r²SCAN predicts that Ti substituting for V in V2WFe [Fm-3m] (1 in 16) has a substitution energy of -0.10 eV.
HISS predicts that Co2Pt3Ni4 [No. 12] has an electronic DOS in a window of about ±0.2 eV centered on the Fermi energy of 0.244 states/eV per atom, a spin polarization near the Fermi level of -22.41 % and a max. atomic spin moment m_s of 2.454 Bohr magnetons.